First-principles data

orthorhombic Al2InN3 [Cmc2_1, #36] was studied in r²SCAN+rVV10, where its density equals 4.94 g/cm³, its energy above competing phases equals 5 meV/atom and its cohesive energy equals 5.25 eV/atom.
Within r²SCAN, tetragonal PbBaF4 [P4/mmm, #123] is found to have a density of 6.29 g/cm³, an energy above competing phases of 7 meV/atom and a cohesive energy of 4.76 eV/atom.
tetragonal Ga4V2Sc [I4/mmm, #139] was studied in r²SCAN, where its density equals 6.45 g/cm³, its energy above competing phases equals -66 meV/atom, its cohesive energy equals 4.04 eV/atom and its states at Fermi level equals 0.42 per eV per atom.
Within r²SCAN, cubic Ga3Y [Pm-3m, #221] is found to have a density of 6.46 g/cm³, an energy above competing phases of 53 meV/atom, a cohesive energy of 3.70 eV/atom and a states at Fermi level of 0.43 per eV per atom.
orthorhombic AlIn2N3 [Cmc2_1, #36] was studied in r²SCAN, where its density equals 6.08 g/cm³, its energy above competing phases equals 12 meV/atom and its cohesive energy equals 4.39 eV/atom.
Within r²SCAN, Hf3ZrO8 [P2] is found to have a density of 8.48 g/cm³, an energy above competing phases of 31 meV/atom and a cohesive energy of 7.71 eV/atom.
Measurements on ScCu3Se3 (trigonal, P-3) find a density of 6.5 g/cm³ (X-ray). rhombohedral ScCu3Se3 [R-3, #148] was studied in r²SCAN, where its density equals 6.07 g/cm³, its energy above competing phases equals 24 meV/atom and its cohesive energy equals 4.11 eV/atom.
Within r²SCAN+rVV10, rhombohedral ordered PbTe0.5Se0.5 [R-3m, #166] is found to have a density of 8.20 g/cm³, an energy above competing phases of 8 meV/atom and a cohesive energy of 3.42 eV/atom.
Within r²SCAN+D4, rhombohedral BiSiTe3 [R-3, #148] (spin-restricted) is found to have a density of 6.06 g/cm³.
Within r²SCAN, double perovskite AlSr2SbO6 is found to have a density of 5.94 g/cm³, an energy above competing phases of -28 meV/atom and a cohesive energy of 5.46 eV/atom.
monoclinic TaTi2C2 [C2/c, #15] was studied in r²SCAN, where its density equals 8.02 g/cm³, its energy above competing phases equals 71 meV/atom, its cohesive energy equals 7.32 eV/atom and its states at Fermi level equals 0.40 per eV per atom.
orthorhombic GaMg2Li2 [Cmcm, #63] was studied in r²SCAN, where its density equals 2.41 g/cm³, its energy above competing phases equals 36 meV/atom, its cohesive energy equals 2.05 eV/atom and its states at Fermi level equals 0.22 per eV per atom.
SrPd2Bi2 [P21/m] was studied in r²SCAN+rVV10, where its density equals 9.50 g/cm³, its energy above competing phases equals -15 meV/atom, its cohesive energy equals 3.82 eV/atom and its states at Fermi level equals 0.41 per eV per atom.
Within r²SCAN, monoclinic FeY2C2 [C2/m, #12] is found to have a density of 5.34 g/cm³, an energy above competing phases of 28 meV/atom, a cohesive energy of 5.97 eV/atom and a states at Fermi level of 0.46 per eV per atom.
When V5Si3 (I4/mcm) is measured, the density is 5.27 g/cm³. tetragonal pentavanadium trisilicide was studied in r²SCAN, where its density equals 5.48 g/cm³, its energy above competing phases equals -74 meV/atom, its cohesive energy equals 5.29 eV/atom and its states at Fermi level equals 0.58 per eV per atom.
tetragonal Cd8Ni4Li [I4/mmm, #139] was studied in r²SCAN, where its density equals 8.30 g/cm³, its energy above competing phases equals 39 meV/atom, its cohesive energy equals 2.25 eV/atom and its states at Fermi level equals 0.44 per eV per atom.